Formula	System	Theory	Remark	Result
a free-standing (001) film of 6 cation layers cut from tetragonal (P42/nmc) ZrO2	indexed on a 3.6 × 3.6 × 5.2 Å cell, with 3 H2O taken up on each face per 26 Å² cell	r2SCAN+rVV10	not checked against measurements; the film left that phase as it relaxed, and what it became depends on the search; some molecules are loosely bound and turn easily; sensitive to the arrangement of H	bulk-referenced out-of-plane strain between cation planes 1 and 2 (labeled from the higher-vacuum-level side) 3.3 %; bulk-referenced out-of-plane strain between cation planes 2 and 3 (labeled from the higher-vacuum-level side) 3.1 %; bulk-referenced out-of-plane strain between cation planes 3 and 4 (labeled from the higher-vacuum-level side) 2.4 %; bulk-referenced out-of-plane strain between cation planes 4 and 5 (labeled from the higher-vacuum-level side) 1.4 %; bulk-referenced out-of-plane strain between cation planes 5 and 6 (labeled from the higher-vacuum-level side) 2.0 %
isolated slab with 6 metal-atom layers built from bulk antipolar Pbca Hf₀.₅Zr₀.₅O₂ in the (001) orientation	indexed on a 10.0 × 5.2 × 5.1 Å cell, Hf and Zr in alternate planes, with 5 H2O taken up on each face per 53 Å² cell	r2SCAN+rVV10	not checked against measurements	(d_1,2 − d_bulk)/d_bulk for cation planes numbered from the surface (mean over both sides of the slab) 0.6 %; (d_2,3 − d_bulk)/d_bulk for cation planes numbered from the surface (mean over both sides of the slab) -0.1 %; (d_3,4 − d_bulk)/d_bulk for cation planes numbered from the surface (mean over both sides of the slab) 0.0 %
a free-standing (112) film of 8 cation layers cut from tetragonal (P42/nmc) HfO2	indexed on a 3.6 × 3.6 × 5.2 Å cell, with 1 HF taken up on each face per 36 Å² cell	r2SCAN+rVV10	not checked against measurements; it may have no barrier to the lower form; only metastable	(d_1,2 − d_bulk)/d_bulk for cation planes numbered from the surface (mean over both sides of the slab) -8.2 %; (d_2,3 − d_bulk)/d_bulk for cation planes numbered from the surface (mean over both sides of the slab) 3.4 %; (d_3,4 − d_bulk)/d_bulk for cation planes numbered from the surface (mean over both sides of the slab) 0.7 %; (d_4,5 − d_bulk)/d_bulk for cation planes numbered from the surface (mean over both sides of the slab) -0.9 %